{"formula": "Co4 Fe3 Ni5", "sg": "P2/m, monoclinic", "case": "substitutional Zn impurity at the Ni site (Zn_Ni) (site 1 of 3), sublattice concentration 1/10", "xc": "r2SCAN meta-GGA", "a [Å]": 4.985, "lattice constant b [Å]": 3.547, "lattice parameter c [Å]": 7.795, "mean dopant-site bond length (CN = 12) [Å]": 2.520, "atomic volume change ΔΩ/Ω0 [%]": 1.011}
{"formula": "NpCuPO", "sg": "P4/nmm", "case": "Lu substituting for Np, 1 in 8", "xc": "DFT (PBEsol)", "a [Å]": 3.717, "lattice parameter c [Å]": 8.040, "mean dopant-site bond length (CN = 4) [Å]": 2.244, "atomic volume change ΔΩ/Ω0 [%]": -0.313}